Simulation summary

Calculations on the mean line of the regular Ti atoms inside the electrode in a stack of monoclinic ZrO2(010) between TiN(001) electrodes with 5.5 more O per nm² with PBEsol on r2SCAN geometries (remark: one small model of the interface) yield a spread (standard deviation) of initial-state 2p core-level shifts among titanium atoms of 0.02 eV.